{"formula": "K2Mg3S4", "sg": "P2/c, No. 13", "xc": "r2SCAN+rVV10", "conduction-band effective mass along b [m_0]": 0.30, "electron mass parallel to the c-axis [m_0]": 0.32, "electron effective mass perpendicular to the bc plane [m_0]": 0.35}
{"formula": "AlVO4", "sg": "I-4, No. 82", "xc": "r2SCAN", "effective mass of electrons in the (001) plane [m_0]": 5.2, "electron mass parallel to the c-axis [m_0]": 4.0}
{"formula": "SmHoBr3", "sg": "C2/m", "xc": "r2SCAN+rVV10", "conduction-band effective mass along b [m_0]": 0.99, "electron mass parallel to the c-axis [m_0]": 1.6, "electron effective mass perpendicular to the bc plane [m_0]": 10}
{"formula": "Na2Ba4Tc2O11", "sg": "Amm2, No. 38", "xc": "r2SCAN", "electron mass parallel to the c-axis [m_0]": 2.9, "conduction-band effective mass along b [m_0]": 3.2, "me*[100] [m_0]": 3.9}
{"formula": "Cu2PtBr6", "sg": "R-3, No. 148", "xc": "r2SCAN+rVV10", "effective mass of electrons in the (001) plane [m_0]": 1.2, "electron mass parallel to the c-axis [m_0]": 1.5}
{"formula": "Ac2SF4", "sg": "R-3m, No. 166", "xc": "r2SCAN", "effective mass of electrons in the (001) plane [m_0]": 0.70, "electron mass parallel to the c-axis [m_0]": 0.80}
{"formula": "In2GeS4", "sg": "C2/m, No. 12", "xc": "r2SCAN", "effective mass mn* for electrons 4° away from the a axis [m_0]": 0.18, "conduction-band effective mass along b [m_0]": 0.37, "me* (4° from c*) [m_0]": 0.44}
{"formula": "CsK2ReO4", "sg": "I-4", "xc": "r2SCAN", "effective mass of electrons in the (001) plane [m_0]": 2.8}
{"formula": "La7ReCl12", "sg": "R-3, No. 148", "xc": "r2SCAN+rVV10", "effective mass of electrons in the (001) plane [m_0]": 4.4, "electron mass parallel to the c-axis [m_0]": 1.5}
{"formula": "YAs3O9", "sg": "Cc", "xc": "r2SCAN", "electron effective mass me* at 4° to [10−1] [m_0]": 0.60, "conduction-band effective mass along b [m_0]": 0.63, "electron effective mass me* at 20° to [101] [m_0]": 0.74}
{"formula": "Rb2PtI4", "sg": "I4/mmm, No. 139", "xc": "r2SCAN+rVV10", "effective mass of electrons in the (001) plane [m_0]": 0.44}
{"formula": "CsBeScTe3", "sg": "Cmcm, No. 63", "xc": "r2SCAN+rVV10", "me*[100] [m_0]": 0.29, "electron mass parallel to the c-axis [m_0]": 1.5, "conduction-band effective mass along b [m_0]": 11}